Calculations on K<sub>3</sub>Ag<sub>2</sub> [C2/c, #15] with r2SCAN+rVV10 yield an incompressibility of 12 GPa.
With r2SCAN+U, we obtain for Cu<sub>6</sub>CrO<sub>8</sub> [Fm-3m, #225] an incompressibility of 155 GPa.
Calculations on Cd<sub>5</sub>In<sub>2</sub>Te<sub>8</sub> [I-4m2, #119] with r2SCAN meta-GGA yield an incompressibility of 32 GPa.
Calculations on Na4NiO4 [P-1] with r2SCAN+U yield an incompressibility of 56 GPa.
Calculations on half-Heusler YNiSb with r2SCAN meta-GGA yield an incompressibility of 98 GPa.
With r2SCAN meta-GGA, we obtain for CuMg<sub>2</sub>GaSe<sub>4</sub> [I-4, #82] an incompressibility of 58 GPa.
Calculations on CoZn<sub>2</sub> [I4<sub>1</sub>/amd, #141] with r2SCAN meta-GGA yield an incompressibility of 125 GPa.
With r2SCAN meta-GGA, we obtain for Ba3Pd6In5 [Immm] an incompressibility of 59 GPa.
Calculations on Sr<sub>2</sub>Rh<sub>2</sub>Cu<sub>15</sub> [R-3m, #166] with r2SCAN meta-GGA yield an incompressibility of 111 GPa.
Calculations on Y<sub>5</sub>Co<sub>2</sub>Au [I4/mcm, #140] with r2SCAN meta-GGA yield an incompressibility of 65 GPa.
Calculations on Ta<sub>4</sub>W [I4/m, #87] with DFT (PBEsol) yield an incompressibility of 225 GPa.
With r2SCAN meta-GGA, we obtain for ZrTi<sub>2</sub>Ni [Cmcm, #63] an incompressibility of 123 GPa.